Simulation summary

[r²SCAN] (31-1) Ta6W3Re surface [P2_1/m]: electron work function = 4.81 eV
[r2SCAN+D4] Sb16Te3 [R-3m]: mass density = 6.51 g/cc, energy above the convex hull of competing phases = 5 meV/atom, density of states at the Fermi level = 0.05 per eV per atom